First-principles data

| Formula | Symmetry | System | observed | Functional | Remark | Theoretical VBM–CBM gap [eV] |
|---|---|---|---|---|---|---|
| LaScHf2O7 | C2 | on the lattice of YScHf2O7 | - | RPBE | - | 4.37 |
| TiWO5 | Pmn21 | - | - | WC | - | 0.57 |
| R-phase BFO | - | +3% uniaxial strain along [0001] | - | HSE03 | not the ground state | 2.54 |
| tetragonal cadmium thiogallate | #82 | - | band gap = 3.44 eV (298 K, direct; nature of gap disputed, absorption) | LDA | - | 2.17 |